Formula  Symmetry  Case  Theory  Remark  Defect formation energy [eV]
cubic AgAuScY  #216  point defect O$_{i}^{0}$, relative to the pure elements, supercell of 32 atoms  r2SCAN+D3(BJ)-ATM  doubtful: a label or description may not fit the structure that was computed  -4.11
ZrPtSSe3  Pm  neutral S-on-Se antisite (site 3 of 3), 24-atom cell, from the pure elements  LDA  doubtful: it includes the strain energy of another functional's geometry  -0.58
monoclinic Se$_{4}$Sn$_{5}$  #14  point defect V$_{Sn}^{0}$ (next to 3 Se and 3 Sn), 36-atom cell, Sn-rich growth conditions  r2SCAN  doubtful: it includes the strain energy of another functional's geometry  0.83
tetragonal Al$_{6}$CuTa  #123  point defect V$_{Al}^{0}$ (next to 8 Al and 4 Cu), relative to the pure elements, supercell of 32 atoms  r2SCAN  -  -0.23